Computed values

Sr<sub>3</sub>YSn<sub>12</sub> [P4/mmm, #123]; DFT-r2SCAN; interband ε2 (3 eV): 7.8; interband ε2 (5 eV): 5.2
La<sub>5</sub>ZnSe<sub>4</sub> [I4/mmm, #139]; r2SCAN+rVV10; interband ε2 (3 eV): 3.7; interband ε2 (5 eV): 6.4
Hf6NiIr5 [Immm]; DFT-r2SCAN; interband ε2 (3 eV): 12; interband ε2 (5 eV): 14
AgSnSe<sub>2</sub> [R-3m, #166]; DFT-r2SCAN; interband ε2 (3 eV): 12; interband ε2 (5 eV): 7.5
BaPtAuSb<sub>2</sub> [P2<sub>1</sub>/m, #11]; r2SCAN+rVV10; interband ε2 (0.5 eV): 52; interband ε2 (0.75 eV): 39; interband ε2 (1 eV): 28; interband ε2 (1.25 eV): 18; interband ε2 (1.5 eV): 16; interband ε2 (2 eV): 11
La<sub>3</sub>Ni<sub>2</sub>Zn<sub>9</sub> [Immm, #71]; DFT-r2SCAN; interband ε2 (0.5 eV): 101; interband ε2 (0.75 eV): 70; interband ε2 (1 eV): 48; interband ε2 (1.25 eV): 32; interband ε2 (1.5 eV): 23; interband ε2 (2 eV): 20
RuI<sub>2</sub>Br [Amm2, #38]; r2SCAN+rVV10; interband ε2 (3 eV): 6.3; interband ε2 (5 eV): 3.4
V<sub>5</sub>Mo<sub>4</sub>Ni [P4/mmm, #123]; DFT-r2SCAN; interband ε2 (0.5 eV): 142; interband ε2 (0.75 eV): 78; interband ε2 (1 eV): 64; interband ε2 (1.25 eV): 43; interband ε2 (1.5 eV): 33; interband ε2 (2 eV): 27